Calculated properties

Calculations on the recoil ejection of SiCl from the surface of Si(100)-(2×1), with one H on each dimer atom, then modified (H replaced by Cl: 5.1 per nm²) (kick along the outward normal to the group SiCl as a whole, which has 3 Si-Si bonds to the surface and whose Si lies 1.93 Å below the highest atom, 1.18 nm² cell at 0 K, one trajectory after a recoil of 9.554 eV) with r2SCAN molecular dynamics yield a maximum attractive force on the departing SiCl of 4.81 eV/Å, a SiCl rise at max. force of 1.17 Å, a polar emission angle of SiCl on clearing the surface of 41 °, a parallel kinetic energy E_∥ of SiCl on clearing the surface of 0.29 eV, a rotation-vibration kinetic energy of the SiCl fragment as it breaks free of the surface of 0.69 eV and an E_k(slab) when the SiCl gets clear of the surface of 1.18 eV.